Computed values

- Sr2Se3S3 in P1: LDA (remark: doubtful: it includes the strain energy of another functional's geometry) ΔH_mix relative to SrSe₃ (Pc) and SrS₃ (Pc) 4.085 meV atom⁻¹